Calculated properties

Formula; Space group; Method; Result
sulvanite-type copper tantalum sulfide; P-43m; r2SCAN; compression modulus 42 GPa
C16H18; C2/c; r2SCAN+rVV10 shifted to the HSE06 gap; "principal index of refraction at λ = 589 nm with vibration direction 53° from c 1.68; refractive index nb at 589 nm 1.85; refractive index for 589 nm light polarised at an angle of 36° to the a-axis 1.94"
calcium copper silicide Ca2Cu2Si; C2/c; r2SCAN; "electric field gradient Vzz at Ca 1.89 ×10²¹ V/m²; Ca-site field-gradient asymmetry parameter 0.77; magnitude of the Ca quadrupole coupling constant 1.86 MHz; highest ν_NQR(Ca) 0.374 MHz; electric field gradient Vzz at Cu 8.80 ×10²¹ V/m²; Cu-site field-gradient asymmetry parameter 0.05"
ScHfZnIn; P4mm; r2SCAN; "absolute value of the spin moment μS at the Sc site (SOC included) 0.22 μB; spin contribution to the total magnetic moment with SOC 0.24 μB per formula unit"
Y12Pt6In; Im-3; r2SCAN; D_calc 7.83 g/cc
Ni9GaAl2; P4/mmm; r2SCAN; "shear modulus G 98.1 GPa; Young modulus 253 GPa; Poisson's ratio σ 0.29; D_calc 8.20 g/cc; B 203 GPa; elastic anisotropy (universal index) 1.3"
actinium copper aluminum oxide Ac3Cu2AlO9; P-3m1; r2SCAN; volume per atom 11.9 Å^3/atom
calcium lanthanum nitride CaLaN4; C2; r2SCAN; "CIE L* 81; colour parameter a* -4; b* (CIELAB color) 26; CIE 1976 a,b chroma 26"